First-principles data

Q: What does r2SCAN give for an O atom (bonded to 1 In, 1 Ga and 1 Zn at 1.85 to 2.08 Å) in InGaZnO4 (amorphous, low density, 4.75 g/cm³) (undefected host, quenched structure no. 4) (remark: such values missed their lab check; a learned potential made the glass)?
A: The quadrupole coupling C_Q of ¹⁷O is 5.32 MHz and the field-gradient asymmetry η is 0.31.